Simulation summary

| compound | symmetry | theory | net magnetic moment [μB per atom] |
|---|---|---|---|
| KIn4 | I4/mmm | r²SCAN+rVV10 | 0.00 |
| Ca₈Ga₈O₁₉ | Cm | r2SCAN | 0.00 |
| VTcAl | I4mm | r2SCAN | 0.00 |
| ZnAlSbTe | Pmm2 | r²SCAN+rVV10 | 0.00 |
| Y₂Ge₅ | Pmmn | PBEsol | 0.00 |
| Pd₁₄AlSn | P4/mmm | r2SCAN | 0.00 |
| CaRhCu | Imma | r2SCAN | 0.00 |
| CaZn₂P₂ | P-3m1 | r2SCAN | 0.00 |